First-principles data

We ran DFT-r2SCAN on Hf$_{2}$MoCoIr$_{2}$Si$_{3}$ (No. 38) and found that its net magnetic moment μ is 0.17 μB per atom.
When HfTi$_{4}$C$_{5}$ (No. 166) is calculated with DFT-HSE06, the density of states N(E) averaged over approximately E$_{F}$ ± 0.2 eV is 0.097 states/eV per atom.